DFT results

Calculations on a Si dangling bond backed by two O and one Si near the SiO<sub>2</sub>/Si(001) interface (model 2) (0.9 Å into the amorphous SiO2 from interface 1, total charge 0, reaction: Si-H → bare Si + H in a nearby bond) with r2SCAN (remark: one path at one site in one model; the same calculation in HSE06 missed its lab check) yield a reaction energy (negative = exothermic) of 2.62 eV.

Calculations on an intact In–O bond close to the interface between amorphous SiO<sub>2</sub> and the amorphous InGaZnO<sub>4</sub> beneath it (model 2) (0.4 Å into the amorphous SiO2 from interface 1, total charge 0, reaction: among the atoms of In-O + H2, a step that breaks H-H and forms In-H and O-H) with HISS (remark: one path at one site in one model; not checked against measurements) yield a reaction energy (negative = exothermic) of 1.28 eV.